Within DD-RSH-CAM, interstitial N in rutile TiO2 (P42/mnm) is found to have a r_min(N–O), charge state q = +3 of 1.22 Å, a r_min(N–O), charge state q = -1 of 1.39 Å and a r_min(N–Ti), charge state q = -3 of 1.96 Å.